When lanthanum incorporated on the aluminum site in amorphous AlNO (atomic ratio Al:N:O = 42.9:14.3:42.9) is calculated with HSE06 (remark: this method missed its lab check in oxides; a learned potential made the glass; only 2 of 6 sites gave a value), the standard deviation of the site distribution of vertical levels for the 0 to +1 transition, referenced to the valence band top is 0.07 eV and the standard deviation of the site distribution of vertical levels for the -1 to 0 transition, referenced to the valence band top is 0.13 eV. When amorphous Si7Ge5Te61Se27 is calculated with r2SCAN+rVV10 (remark: a learned potential made the glass; its conductivities tend to be high), the 300 K min. thermal conductivity (Cahill-Pohl) is 0.22 W m⁻¹ K⁻¹, the high-temperature minimum thermal conductivity (Cahill model) is 0.23 W m⁻¹ K⁻¹, the longitudinal sound speed c_L is 2.08 km/s and the shear wave speed is 1.13 km/s.